## Si in C2/m, ε_[100] = +2%, uniaxial
r²SCAN results
energy difference ΔE with respect to the unstrained lattice: 3.371 meV per atom
uniaxial stress σ (positive in tension): 2.604 GPa